First-principles data

- tetragonal Co₄Zn₃ (No. 139): r²SCAN reflectance (450 nm) 54 %, reflectance (550 nm) 66 %, reflectance (633 nm) 67 %, reflectance (650 nm) 67 %